At the transition-state theory on optB88-vdW//r²SCAN+rVV10 (no better than guessing on published processes) level, the initial uptake of bis(acetylacetonato)dicarbonylruthenium with no inhibitor on clean ruthenium (0001) versus OH-terminated amorphous SiO2 (4.1 OH/nm²) (precursor pressure of 10 Pa) (remark: r2SCAN+rVV10 missed its lab check on sticking probabilities; first steps on ideal surfaces, not a film's selectivity; one patch of a glass that a learned potential made; the limits are for a further step that takes 1 s or no time; the slab has a lower form; this approach missed its lab check on selectivity; uptake on Ru(0001) may be too high; uptake on SiO2 is rough) shows a lower bound on log10(r_uptake on Ru(0001) / r_uptake on SiO2) at 150 °C of 0.0 and an upper estimate of log10 of the uptake rate on Ru(0001) relative to SiO2 at 150 °C of 7.6.